mBEEF gives Zr$_{3}$InN (space group Pmmm) a volume per atom of 18.5 Å³/atom.